DFT results

Formula & Symmetry & Functional & Bulk resistivity at room temperature [μΩ·cm] \\
\hline
Hf4Al3 & P6/mmm & PBEsol + SOC & 23.0 \\
Al6 Pt1 Si4 Tb2 & R$\bar{3}$m & r²SCAN & 16.0 \\
cubic AgCu$_{4}$Ho & F-43m & r²SCAN & 28.0 \\
AlB2-type TiU$_{2}$ & - & PBEsol + SOC & 66.0 \\
ScGeSe & P4/nmm & r²SCAN & 24.0 \\
orthorhombic Zn$_{6}$Mg$_{6}$Sr & Immm & r²SCAN & 13.0 \\
Ti2Ag & I4/mmm & r²SCAN & 22.0 \\
MoRh2Zn & P4/mmm & r²SCAN & 12.0 \\